Computed values

| crystal | space group | case | method | result |
|---|---|---|---|---|
| Ta2VSi6 | C222 | - | DFT (PBE) | electronic density of states near the Fermi level (within about 0.2 eV) 0.401 states/eV per atom; Voigt–Reuss–Hill shear modulus 139.8 GPa; VRH Young's modulus 333.1 GPa |
| cubic NbC(0 0 1) slab | - | 17.9 Å film | DFT (r2SCAN) | electronic density of states near the Fermi level (within about 0.2 eV) 0.371 states/eV per atom |
| MoN(10-10) slab | P6₃/mmc, No. 194 | 5.0 Å film | DFT (r2SCAN) | electronic density of states near the Fermi level (within about 0.2 eV) 0.446 states/eV per atom |
| PdAuSn₈ | C222, No. 21 | - | DFT (LDA) | electronic density of states near the Fermi level (within about 0.2 eV) 0.423 states/eV per atom |
| BaPd2SbBi | Pmm2 | (010) surface, 7.3 Å film | DFT (PBEsol) | electronic density of states near the Fermi level (within about 0.2 eV) 0.816 states/eV per atom |
| Zr2AlN3 | I4/mmm | (001) surface, 20.0 Å film | DFT (r2SCAN) | electronic density of states near the Fermi level (within about 0.2 eV) 0.276 states/eV per atom |
| ordered Ta₀.₅Nb₀.₅B | Amm2, No. 38 | - | DFT (LDA) | electronic density of states near the Fermi level (within about 0.2 eV) 0.221 states/eV per atom; Fermi-surface average of v_F 6.119 10⁵ m/s |
| IrPd₂NiGe₂(0 1 0) slab | P2₁/m, No. 11 | 7.5 Å film | rVV10 | electronic density of states near the Fermi level (within about 0.2 eV) 0.512 states/eV per atom |